- tetragonal CuPd6Mn2 (P4_2/mnm, no. 136), (001) slab: the study of adsorption in BEEF-vdW (on RPBE's structures) spread of the adsorption energy of OH over BEEF-vdW's ensemble 0.22 eV, spread of the adsorption energy of OOH over BEEF-vdW's ensemble 0.41 eV, spread of the adsorption energy of OH less that of OOH over BEEF-vdW's ensemble 0.21 eV